{"compound": "Al", "space_group": "Fm-3m", "system": "substitutional Ru-Ru pair on Al sites, cell with 108 lattice sites, actual separation 4.83 Å, nominal site separation 4.88 Å, 2 mutual host neighbours", "method": "DFT (r2SCAN)", "change in total relaxation volume on association of the two defects [Å3]": 1.5, "largest displacement among the host lattice atoms [Å]": 0.08, "Ru Bader charge [e]": -3.21, "nearest Ru–Al separation [Å]": 2.74, "displacement of Ru from the ideal lattice site [Å]": 0.03}
{"compound": "cubic Dy2O3", "system": "interstitial carbon, best-case growth conditions for incorporation, μ_C = 0 eV with the elemental standard state as zero", "method": "r2SCAN with HSE06 band edges", "remark": "a lower state may be missing; the guest's 4f shell is frozen; not checked against measurements", "defect formation energy at the valence band maximum (q = +2) [eV]": -1.23, "defect formation energy at the valence band maximum (q = +1) [eV]": 1.77, "defect formation energy at the valence band maximum (q = 0) [eV]": 5.20, "defect formation energy at the valence band maximum (q = -1) [eV]": 8.78, "defect formation energy at the valence band maximum (q = -2) [eV]": 13.39}
{"compound": "α-Al2O3", "space_group": "R-3c", "system": "interstitial nitrogen, charge +2, spin 1/2, about C1 symmetry, nucleus: Al with 6 O at 1.79 to 2.13 Å, 2.91 Å from the atom with the most spin", "method": "DD-PBE0 on HSE06 geometries", "remark": "a lower, rearranged state exists; the isotropic part lacks core polarization", "²⁷Al Fermi contact coupling A_iso [MHz]": 12.7, "²⁷Al dipolar hyperfine coupling b (A∥ = a_iso + 2b) [MHz]": 1.79}
{"compound": "F⁻-assisted Si–O hydrolysis step in the aqueous etching of SiO2 (modeled by the Si(OH)3-OSi(OH)3 cluster)", "system": "3 additional explicit water molecules, 1 M etchant, associative mechanism", "method": "ωB97M-V/SMD//B3LYP-D4", "remark": "this method missed its lab check; in ωB97M-V/SMD it lies below a neighboring minimum, so is no barrier from that side", "first transition-state free energy with respect to infinitely separated reactants (silicon–oxygen bond formation and hydrogen transfer, 25 °C) [kJ mol⁻¹]": 55.5}
{"compound": "Mo", "space_group": "Im-3m", "system": "vacancy-mediated migration of lithium, on the Mo sublattice, in a pair with one Mo vacancy", "method": "PBEsol on r2SCAN geometries", "remark": "the same calculation in r2SCAN missed its lab check on differences between solutes", "diffusion activation energy at the equilibrium vacancy concentration [eV]": 4.25, "diffusion activation energy at constant vacancy concentration [eV]": 1.27}
{"compound": "low-density amorphous structure of InGaZnO4 at 5.24 grams per cubic centimetre", "system": "O atom (bonded to 2 In, 1 Ga and 1 Zn; 3.86 Å from the defect) at interstitial H (charge +1; as a hydroxyl; nearest metals Ga at 2.4 Å, Zn at 2.4 Å, In at 3.1 Å, Ga at 3.3 Å and Ga at 3.3 Å)", "method": "LAK on r2SCAN geometries", "remark": "such values missed their lab check; a learned potential made the glass; the sign means little, as η is near 1", "nuclear quadrupole coupling constant C_Q of ¹⁷O [MHz]": -2.13}
{"compound": "gas-phase reaction CH3C(CH3)NC(CH3)O → CH3C(CH3)NH + CH2CO", "method": "rev-vdW-DF2//PBE0-D3(BJ)", "remark": "not checked against measurements", "ΔrH(298 K) [kJ mol⁻¹]": 119.4}
{"compound": "In substituting for one Ir atom 4.6 Å beneath the stepped Ir(211) surface", "method": "rev-vdW-DF2", "signed vertical distance of In above the clean slab's top atoms [Å]": -4.57, "In off-centering distance [Å]": 0.02, "In–Ir NN distance [Å]": 2.77, "net Bader charge of In [e]": 0.88, "max. host atom displacement [Å]": 0.08}